Compound, Symmetry, System, Theory, Remark, Tantalum-181 hyperfine A-tensor principal value closest to zero [MHz], ¹⁸¹Ta hyperfine matrix eigenvalue with the middle absolute value [MHz], ¹⁸¹Ta A-tensor principal component with the largest absolute value [MHz]
orthorhombic Hf1 O2, No. 29, "substitutional tantalum impurity at the hafnium site (Ta_Hf), charge 0, spin 1/2, about C1 symmetry, nucleus: Ta with 7 O at 2.02 to 2.25 Å, part of the defect and with the most spin", HSE06, "transition-metal guests' couplings missed their lab check; much of the isotropic part may be the PAW potential's error; the PAW potential made test molecules' isotropic parts too large; the electron may be partly the host's own; the orbital term is left out, and may be large; the isotropic part lacks core polarization; in a test radical the isotropic part was over 25% off the all-electron value", -357, -445, -630